DFT results

alpha-Al2O3 [R-3c], Ga on Al's site next to a vacancy of Al, charge -2, spin 1/2, about C1 symmetry, nucleus: Al with 6 O at 1.83 to 1.96 Å, 1.86 Å from the atom with the most spin by DD-PBE0 on HSE06 geometries (remark: the isotropic part lacks core polarization) => isotropic hyperfine parameter a for ²⁷Al -25.6 MHz, axial part b of the aluminum-27 hyperfine interaction (A∥ = A_iso + 2b) 1.35 MHz
2H-aluminium nitride, complex of substitutional Ca on the Al site and substitutional Zn on the Al site, charge -1, spin 1/2, about Cs symmetry, nucleus: Al with 4 N at 1.86 to 1.89 Å, 1.86 Å from the atom with the most spin, mean of 2 alike by r²SCAN on HSE06 geometries (remark: the isotropic part lacks core polarization) => isotropic hyperfine parameter a for ²⁷Al -26.9 MHz, axial part b of the aluminum-27 hyperfine interaction (A∥ = A_iso + 2b) 0.56 MHz